Simulation summary

Crystal; Space group; System; Functional; Remark; Computed gap between filled and empty levels [eV]
orthorhombic tin monosulfide; No. 62; Nb at the Sn position, 1 in 16; GGA-PBEsol; doubtful: the moment doesn't fit the electron count, so bands are partly filled on this k-mesh; 0.000